Q: What does r²SCAN give for Re substituting for Ge in beta-MoGe2 (space group I4/mmm) (1 in 18)?
A: The ΔE$_{sub}$ is 2.90 eV.